Within OFR2, Sc3PtNi2 (P4/mmm) is found to have a formation energy of -0.74 eV/atom. Mo3Co3Cu (R3m) was studied in r²SCAN (remark: doubtful), where its formation energy equals 0.33 eV/atom. TaTiCoIn (P4mm) was studied in GGA-PBEsol, where its formation energy equals -0.16 eV/atom. MnNiAl2 (P4/mmm) was studied in GAM, where its formation energy equals -0.49 eV/atom.